{"compound": "cleavage of free ZnBrI⁺ into ZnBr and I with the charge retained on the I fragment", "method": "ωB97M-V//ωB97X-D3(BJ)", "remark": "not checked against measurements", "ΔE of dissociation at 0 K [eV]": 3.67}
{"compound": "the gas-phase dissociation Nb(OEt)5⁻ → Nb(OEt)4⁻ + OEt", "method": "ωB97M-V//ωB97X-D3(BJ)", "remark": "not checked against measurements; a structure keeps a stray imaginary mode", "ΔE of dissociation at 0 K [eV]": 3.85}